Computed values

Task: estimate the HSE06 on r2SCAN geometries result for an In atom (bonded to 6 O; 2.57 Å from the defect) at interstitial H (charge -1; as a hydroxyl; nearest metals In at 2.4 Å, Zn at 2.5 Å, In at 2.6 Å, Zn at 2.6 Å and Ga at 3.5 Å) in amorphous In-Ga-Zn oxide (In:Ga:Zn = 1:1:4) (remark: such values missed their lab check, which had only other elements; a learned potential made the glass; it may ionize in a larger cell; metals trap two of the electrons, and in HSE06 such forms are almost never as stable as charge +1).
Answer: ¹¹⁵In quadrupole coupling C_Q (eQV_zz/h) 265 MHz

Q: What does HSE06 on r2SCAN geometries give for an In atom (bonded to 6 O at 2.12 to 2.55 Å) in amorphous In-Ga oxide (In:Ga = 1:1) (defect-free, quenched sample 1) (remark: such values missed their lab check, which had only other elements; a learned potential made the glass)?
A: The ¹¹⁵In quadrupole coupling C_Q (eQV_zz/h) is -211 MHz.

Task: estimate the LAK on r2SCAN geometries result for an In atom (bonded to 5 O; 3.97 Å from the defect) at an O vacancy (charge +2; the missing O was bonded to 2 Ga and 1 Zn; nearest metals Ga at 2.3 Å, Ga at 2.8 Å, Zn at 3.4 Å and In at 4.0 Å) in amorphous InGaZnO4 of low density (5.24 g/cm³) (remark: such values missed their lab check, which had only other elements; a learned potential made the glass).
Answer: ¹¹⁵In quadrupole coupling C_Q (eQV_zz/h) 155 MHz

Q: What does LAK on r2SCAN geometries give for an In atom (bonded to 6 O at 2.11 to 2.52 Å) in amorphous In-Ga-Zn oxide (In:Ga:Zn = 2:1:3) (defect-free, quenched sample 1) (remark: such values missed their lab check, which had only other elements; a learned potential made the glass; the sign means little, as η is near 1)?
A: The ¹¹⁵In quadrupole coupling C_Q (eQV_zz/h) is -184 MHz.

Q: What does HSE06 on r2SCAN geometries give for an In atom (bonded to 5 O; 3.85 Å from the defect) at interstitial H (charge -1; as a hydroxyl; nearest metals Zn at 2.1 Å, In at 2.4 Å, Zn at 2.5 Å, Zn at 2.6 Å and Zn at 2.9 Å) in non-crystalline In–Ga–Zn oxide with [In]:[Ga]:[Zn] = 5:1:6 (remark: such values missed their lab check, which had only other elements; a learned potential made the glass; the structure isn't a minimum in HSE06; it may ionize in a larger cell; metals trap two of the electrons, and in HSE06 such forms are almost never as stable as charge +1; includes a lasting rearrangement of the glass)?
A: The ¹¹⁵In quadrupole coupling C_Q (eQV_zz/h) is 113 MHz.

Q: What does r2SCAN with semicore states give for an In atom (bonded to 6 O at 2.12 to 2.53 Å) in indium zinc oxide (amorphous, 5 In per 1 Zn) (quenched sample no. 1, free of defects) (remark: such values missed their lab check, which had only other elements; a learned potential made the glass)?
A: The ¹¹⁵In quadrupole coupling C_Q (eQV_zz/h) is 287 MHz.

Task: estimate the LAK on r2SCAN geometries result for an In atom (neighbours O at 2.07, 2.10, 2.11, 2.19 and 2.23 Å; nearest metal In at 3.22 Å; 2.44 Å from the defect) at interstitial H (charge +1; as a hydroxyl; nearest metals In at 2.4 Å, Ga at 2.6 Å, In at 2.7 Å, In at 2.9 Å and Ga at 3.2 Å) in indium gallium oxide (amorphous, 3 In per 1 Ga) (remark: such values missed their lab check, which had only other elements; a learned potential made the glass).
Answer: ¹¹⁵In quadrupole coupling C_Q (eQV_zz/h) -101 MHz and asymmetry parameter η of the electric field gradient tensor 0.72

Task: estimate the r2SCAN with semicore states result for an In atom (bonded to 6 O at 2.11 to 2.40 Å) in non-crystalline In–Ga–Zn oxide with [In]:[Ga]:[Zn] = 2:2:1 (quenched sample no. 3, free of defects) (remark: such values missed their lab check, which had only other elements; a learned potential made the glass).
Answer: ¹¹⁵In quadrupole coupling C_Q (eQV_zz/h) -242 MHz